First-principles data

HSE06 ΔSCF on r²SCAN+rVV10 geometries run on α-cristobalite SiO2(101) with 4.9 single silanols per nm², surface O atom (bonded to H and Si, and to Al of the adsorbate; 0.1 Å below the adsorbate-free surface's top heavy atom) beside reacted AlCl (turned into AlClHO (with OH from the slab, on O and Si)), coverage 0.61 per nm² (remark: its lab check passed, but had no case like this; other products may be lower) finished: BE(O 1s) relative to E_vac of the surface prior to adsorption (single-line experimental calibration) = 540.06 eV, ΔE_B(O 1s) relative to the substrate line = 2.11 eV
r²SCAN+rVV10 run on β-Si3N4(10-10) surface with 4.5 NH2 and 4.5 NH groups per nm², Hf atom (in Cl3Hf; bonded to 3 Cl, and to 2 N of the surface) of the adsorbed product of the step N-H* + HfCl4 → N-HfCl3* + HCl, adsorbed at an areal density of 0.76/nm² (remark: the product may have lower forms) finished: shortest Hf–Cl bond = 2.32 Å, longest Hf–Cl bond length = 2.46 Å, shortest Hf–N_surf bond distance = 2.01 Å, maximum bond length r_max(Hf–N_surf) = 2.25 Å, height above the topmost non-hydrogen atom of the adsorbate-free surface = 1.0 Å
rev-vdW-DF2 on r²SCAN+rVV10 geometries run on BPSG (Si28B6P4O75 model, Si:B:P = 14:3:2), reaction Si-O + HF → Si-F + H-O of one molecule with one Si-O bond, site selected as typical, Si–O distance 1.62 Å, first shell of 4 O for the attacked Si and 2 Si for the leaving O, Si–O–Si = 143° (remark: the same calculation in r2SCAN+rVV10 missed its lab check on reaction energies; the glass is a bond-switching model) finished: reaction energy relative to the gas-phase molecule and the pristine glass (negative = exothermic) = -0.02 eV
r²SCAN run on amorphous InGaZnO4, O atom (bonded to 1 Ga and 2 Zn; 3.00 Å from the defect) at an O vacancy holding one H (charge +1; as H on metal; the missing O was bonded to 1 In, 1 Ga and 2 Zn; nearest metals Zn at 2.1 Å, Ga at 2.1 Å, In at 2.1 Å, Zn at 2.3 Å and Zn at 3.3 Å) (remark: such values missed their lab check; a learned potential made the glass; the sign means little, as η is near 1) finished: oxygen-17 quadrupolar coupling C_Q = -3.47 MHz, electric-field-gradient (EFG) asymmetry η = 0.92
r²SCAN run on nitrogen substituting for oxygen in amorphous indium zinc oxide with In:Zn = 1:5, O site originally coordinated by two Zn at 2.00 and 2.11 Å and two In at 2.15 and 2.21 Å (remark: a learned potential made the glass; not checked against measurements, and a related check on crystals missed; one site in one model) finished: O vacancy filling energy relative to ½N2 (q = 0 empty, q = -1 filled, E_F at the CBM, negative if exothermic) = 1.06 eV, O vacancy filling energy relative to ½N2 (q = +2 empty, q = -1 filled, E_F at the CBM, negative if exothermic) = 1.93 eV
CCSD(T)//ωB97X-D3(BJ) run on the gas-phase dissociative ionization e⁻ + GeH2(NH3) → GeH(NH3)⁺ + H + 2 e⁻ (remark: not checked against measurements) finished: 0 K thermochemical threshold energy = 9.35 eV
r²SCAN with HSE06 band edges run on B-Nb2O5 (C2/c, #15), Mo interstitial defect (Mo_i), μ_i = μ_i(pure element) for every species (remark: a lower state may be missing; an unsure finite-size correction; not checked against measurements) finished: defect formation energy at mid-gap = -4.14 eV, lowest-formation-energy charge state at midgap = 6 e
transition-state theory with Eckart tunneling on ωB97M-V//ωB97X-D3(BJ) run on reaction BCl3(g) + Si2Cl6(g) → BCl2SiCl3(g) + SiCl4(g) (remark: not checked against measurements) finished: log₁₀[k_∞(100 °C)/(cm³ molec⁻¹ s⁻¹)] = -49.1, log₁₀[k_∞(200 °C)/(cm³ molec⁻¹ s⁻¹)] = -42.0, log₁₀[k_∞(300 °C)/(cm³ molec⁻¹ s⁻¹)] = -37.3, log₁₀[k_∞(400 °C)/(cm³ molec⁻¹ s⁻¹)] = -33.9
r²SCAN run on amorphous In-Ga-Sn-Zn oxide (In:Ga:Sn:Zn = 2:1:1:2) (remark: a learned potential made the glass; not checked against measurements) finished: mean Sn coordination number = 5.85, mean Zn coordination number = 4.49, mean O coordination number = 3.61
binary-encounter-Bethe (BEB) theory on Hartree-Fock orbitals with an ωB97M-V threshold run on gaseous WO2(OEt)2, name: diethoxodioxotungsten (remark: not checked against measurements; Hartree-Fock's electronic state may differ from DFT's) finished: σ_ion (total, electron impact, 100 eV) = 18.9 Å², σ_ion (total, electron impact, 200 eV) = 15.9 Å², σ_ion (total, electron impact, 500 eV) = 9.78 Å², σ_ion (total, electron impact, 1000 eV) = 6.04 Å²
r²SCAN-D4//ωB97X-D3(BJ) run on gaseous EtSH, name: ethanethiol (remark: this method's mean absolute error is over its lab check's limit) finished: vertical IE = 9.09 eV
harmonic transition-state theory on optB88-vdW//rev-vdW-DF2 run on *CH3NCH decomposition to *CH3N + *CH over the Si-terminated (021) facet of ZrSi2 (lattice constants c < a < b) (remark: the same calculation in rev-vdW-DF2 missed its lab check on barriers) finished: 200 °C forward rate constant, log10(k/s⁻¹) = 3.7, 300 °C forward rate constant, log10(k/s⁻¹) = 5.2, 400 °C forward rate constant, log10(k/s⁻¹) = 6.4, log10(k_rev/s⁻¹) at 300 °C, per site at unit coverages = -4.2
r²SCAN on r²SCAN+rVV10 geometries run on a-Sc2O3, reaction Sc-O + H2O → Sc-OH + H-O of one molecule with one Sc-O bond, for one 2.31 Å Sc–O linkage taken as typical, its attacked Sc having 7 bonds to O and its outgoing O bridging 4 Sc at 90°, 100° and 132° to the linkage (remark: the same calculation in r2SCAN+rVV10 missed its lab check on reaction energies; a learned potential made the glass; other bonds change too; the search is unsure in glasses with a metal) finished: reaction energy relative to the gas-phase molecule and the pristine glass (negative = exothermic) = 1.41 eV
optB88-vdW//rev-vdW-DF2 run on adsorbed CCHCHCCCH2CC on Ir(211) (remark: the same calculation in rev-vdW-DF2 missed its lab check) finished: E_form using CH4 gas and H2 gas as references = 8.18 eV
rev-vdW-DF2 run on CH3CCC(CH3)O adsorbed on Mo(110) finished: ΔZPE_ads = 0 eV, net charge of the adsorbed species by Bader analysis = -1.67 e, work-function difference between the surface with and without the adsorbate, one adsorbate per 1.12 nm² = -0.64 eV, highest harmonic wavenumber of the adsorbate = 3025 cm^-1
PBE0-D3(BJ)//ωB97X-D3(BJ) run on reaction V(CF3)Cl3(g) → VCl3(g) + CF3(g) (remark: not checked against measurements) finished: 0 K bond dissociation energy = 1.46 eV